clean Cu(111), surface Cu atom (bonded to 9 Cu, and to 2 C of the adsorbate; 0.2 Å above the adsorbate-free surface's top heavy atom) beside intact adsorbed C2H4, adsorbed at an areal density of 1.14/nm²; r²SCAN ΔSCF on r²SCAN+rVV10 geometries; core-level Cu 2p3/2 binding energy (from the Fermi level, calibrated to one measured line): 933.02 eV; core-level Cu 2p3/2 binding-energy shift (relative to the substrate's own line): 0.21 eV; initial-state part of the Cu 2p3/2 shift (relative to the substrate's own line): 0.33 eV; final-state (screening) part of the Cu 2p3/2 shift (relative to the substrate's own line): -0.12 eV